{"compound": "VSeBr", "space_group": "P21/m", "method": "PBEsol+DMFT", "largest lasting moment of a d shell in the paramagnet [μB]": 1.981, "largest instantaneous moment of a d shell [μB]": 2.444}
{"compound": "ZrC", "space_group": "P6/mmm", "method": "DFT-HSE06", "formation energy [eV/atom]": -0.16, "experiment": "ZrC (Fm-3m): formation enthalpy = -45 kcal/mol (298 K)"}